- indium gallium oxide (amorphous, 1 In per 2 Ga), O atom (bonded to 4 Ga; to 3 Ga without the defect; 2.31 Å from the defect) at interstitial H (charge -1; as H on metal; nearest metals Ga at 1.5 Å, Ga at 1.9 Å, Ga at 2.8 Å, In at 3.0 Å and Ga at 3.1 Å): LAK on r2SCAN geometries (remark: such values missed their lab check; a learned potential made the glass; usually not the lowest form at this charge) C_Q(¹⁷O) 4.11 MHz
- the transition state of the gas-phase ligand exchange Ru(CH3)Cp(CO)2 + AlCl3 → RuCpCl(CO)2 + Al(CH3)Cl2, singlet path: ωB97X-D3(BJ) forming Al–C bond length 1.98 Å, Mayer bond order (MBO) of the Al–C bond being formed 0.94
- germanium (Ge), hydrogen–carbon complex (H_i–C_Ge), at the measured lattice, charge 0, C3v symmetry, local vibrational mode: the 3rd highest of 4, 2-fold degenerate: RPBE ω_harm (64-site cell, 1 k-point) 545 1/cm
- the aqueous cleavage of the Ti-O bond of Ti(OH)2F-OTi(OH)3 (a cluster model of TiO2) by H3PO4, 3 further explicit waters, etchant at 1 mol/L, a path on which the metal first binds the new group: ωB97M-V/SMD//B3LYP-D4 (remark: this method missed its lab check; the vibrations don't confirm a saddle; includes the metal's uptake of water; the metal may hold too few waters; forms with a further bridge, which can be much lower, were left out) Gibbs free energy of TS3 (Ti-O bond cleavage) relative to the separated reactants at 25 °C -7.3 kJ mol⁻¹
- CH3Cl_ads → CH3_ads + Cl_ads on silicon-terminated Mo5Si3(110): r2SCAN+rVV10//rev-vdW-DF2 (remark: not checked against measurements) reaction energy E_rxn, non-interacting separate adsorbates -2.00 eV
- amorphous Ga-Zn oxide (Ga:Zn = 2:1), Ga atom (bonded to 4 O; 3.80 Å from the defect) at an O vacancy holding two H (charge 0; as two H on metals; the missing O was bonded to 2 Ga and 2 Zn; nearest metals Ga at 2.2 Å, Ga at 2.4 Å, Zn at 2.5 Å, Zn at 2.6 Å and Ga at 3.6 Å): LAK on r2SCAN geometries (remark: such values missed their lab check; a learned potential made the glass; the sign means little, as η is near 1) gallium-71 quadrupolar coupling C_Q -13.1 MHz
- one Au atom adsorbed on Si(111) with each topmost Si atom capped by a single F: r2SCAN+rVV10 (remark: this method missed its lab check on metal adatoms; the adatom is metastable, as it's lower once it enters or rearranges the surface; may depend on the cell and k-mesh; an idealized termination) Ead, free-atom reference (negative for exothermic adsorption) -1.095 eV
- In-Ga-Zn oxide (amorphous, 1:3:6 metal atomic ratio), Zn atom (bonded to 4 O; 3.79 Å from the defect) at an O vacancy holding two H (charge +2; as one H on metal and a hydroxyl; the missing O was bonded to 1 Ga and 3 Zn; nearest metals Ga at 1.6 Å, Zn at 2.1 Å, Zn at 2.1 Å, Zn at 2.6 Å and In at 3.4 Å): DFT (r2SCAN) (remark: such values missed their lab check; a learned potential made the glass) ⁶⁷Zn C_Q 13.8 MHz, electric-field-gradient (EFG) asymmetry η 0.57
- gallium zinc oxide (amorphous, 1 Ga per 5 Zn), Zn atom (bonded to 4 O; to 3 O without the defect; 3.91 Å from the defect) at an O vacancy holding two H (charge 0; as two H on metals; the missing O was bonded to 1 Ga and 3 Zn; nearest metals Zn at 1.6 Å, Ga at 2.0 Å, Zn at 2.2 Å, Zn at 2.3 Å and Ga at 3.3 Å): HSE06 on r2SCAN geometries (remark: such values missed their lab check; a learned potential made the glass) ⁶⁷Zn C_Q -40.9 MHz
- ScCl(NiPr2) + Cl⁺ + 2e⁻ channel in the electron ionization of gas-phase ScCl2(NiPr2): B2GP-PLYP-D3(BJ)//ωB97X-D3(BJ) (remark: not checked against measurements) thermochemical threshold at 0 K 18.37 eV
- amorphous In-Ga-Zn oxide (In:Ga:Zn = 1:2:1), O atom (bonded to 2 In and 1 Zn; 3.02 Å from the defect) at an O vacancy holding one H (charge +1; as H on metal; the missing O was bonded to 1 In and 2 Ga; nearest metals Ga at 1.9 Å, In at 2.1 Å, Ga at 2.4 Å, Zn at 2.8 Å and In at 3.6 Å): HSE06 on r2SCAN geometries (remark: such values missed their lab check; a learned potential made the glass) C_Q(¹⁷O) 6.28 MHz
- alpha-aluminium oxide (R-3c), hafnium–chlorine complex (Hf_Al–Cl_O), charge +1, spin 1/2, about C1 symmetry, nucleus: Al with 5 O at 1.77 to 2.04 Å and 1 Cl at 2.13 Å, 4.06 Å from the atom with the most spin: DD-PBE0 on HSE06 geometries (remark: the isotropic part lacks core polarization) isotropic ²⁷Al HFCC 41.3 MHz, ²⁷Al anisotropic hyperfine constant b (A∥ = a + 2b) 2.21 MHz
- baddeleyite (zirconium oxide), lanthanum–hafnium complex (La_Zr–Hf_Zr), charge state 0, total spin 1/2, approximate point group C1: hybrid DFT (HSE06) (remark: a lower, rearranged state exists) summed spin population Σρ(Hf) -0.01 electrons, summed spin population Σρ(La) 0.02 electrons, summed spin population Σρ(O) 1.01 electrons, summed spin population Σρ(Zr) -0.02 electrons
- OH-terminated α-cristobalite SiO2(101) bearing 4.9 single Si–OH groups per square nanometer, N atom (in a molecule with no bond to the surface; bonded to 2 C and Mo; one of 4 alike) of intact adsorbed Mo(NMe2)4, adsorbate coverage of 0.61 per nm²: r2SCAN on r2SCAN+rVV10 geometries Q_Bader of N (ground state) -1.17 e, Bader atomic charge q(N) in the core-hole final state, hole charge counted -1.16 e, screening electrons gained by the adsorbate with the core hole (Bader count, which overstates charge transfer) 0.06, difference between the highest and lowest initial-state N 1s shifts of like atoms 0.25 eV
- gaseous MnO2, name: manganese dioxide: binary-encounter-Bethe (BEB) theory on Hartree-Fock orbitals with an ωB97M-V threshold (remark: not checked against measurements; its ionization threshold is unsure) Maxwellian electron-impact ionization rate coefficient at Te = 2 eV 9.5e-17 m³/s, Maxwellian electron-impact ionization rate coefficient at Te = 3 eV 8.1e-16 m³/s, Maxwellian electron-impact ionization rate coefficient at Te = 5 eV 5.6e-15 m³/s, Maxwellian electron-impact ionization rate coefficient at Te = 10 eV 3.2e-14 m³/s
- zirconium orthosilicate (ZrSiO4) (I41/amd), bromine hopping between interstitial positions, path: the lowest for long-range travel along one line, charge +1: DFT (r2SCAN) (remark: a rival form or path lies close; not checked against measurements) activation volume for migration (positive when the barrier increases with pressure) 3.7 Å^3, strain derivative of the migration barrier for biaxial strain in the (001) plane (tensile positive) -127 meV/%, (∂Em/∂ε)_min over orientations, uniaxial stress along [100], tension positive -193 meV/%, largest (most positive) strain coefficient of the migration energy among orientations, under uniaxial tension along [100] 71 meV/%